With r2SCAN+rVV10, we obtain for Hf3O2S4 (space group C2/m) a ρ_calc of 6.78 g cm⁻³, a signed distance to the hull of all other phases (positive above) of 73 meV per atom and a cohesion energy of 6.66 eV atom⁻¹. With DFT (PBEsol), we obtain for Ta2NbWMo2N4 (space group Amm2, #38) a ρ_calc of 12.89 g cm⁻³, a signed distance to the hull of all other phases (positive above) of 78 meV per atom and a total DOS at the Fermi energy of 0.34 per eV per atom. Calculations on KNaTa2O6 (space group R3, #146) with r2SCAN+rVV10 yield a ρ_calc of 6.98 g cm⁻³, a signed distance to the hull of all other phases (positive above) of 17 meV per atom and a cohesion energy of 6.53 eV atom⁻¹. With r2SCAN meta-GGA, we obtain for Y2ScN2Cl (space group P6_3/mmc, #194) a ρ_calc of 5.03 g cm⁻³, a signed distance to the hull of all other phases (positive above) of 158 meV per atom, a cohesion energy of 5.69 eV atom⁻¹ and a total DOS at the Fermi energy of 0.30 per eV per atom. Calculations on BiSbS3 (space group R3m, #160) with r2SCAN+rVV10 yield a ρ_calc of 5.61 g cm⁻³, a signed distance to the hull of all other phases (positive above) of 59 meV per atom and a cohesion energy of 3.22 eV atom⁻¹. Calculations on Mg3Pt2H2 (space group I4/mmm, #139) with r2SCAN meta-GGA yield a ρ_calc of 8.36 g cm⁻³, a cohesion energy of 3.55 eV atom⁻¹ and a total DOS at the Fermi energy of 0.209 per eV per atom. With r2SCAN+rVV10, we obtain for TlCu3In7Te12I (space group R3, #146) a ρ_calc of 5.88 g cm⁻³, a signed distance to the hull of all other phases (positive above) of 46 meV per atom and a cohesion energy of 3.06 eV atom⁻¹. Calculations on ZnAl3ON3 (space group P3m1) with r2SCAN meta-GGA yield a ρ_calc of 3.97 g cm⁻³, a signed distance to the hull of all other phases (positive above) of 4 meV per atom and a cohesion energy of 5.34 eV atom⁻¹.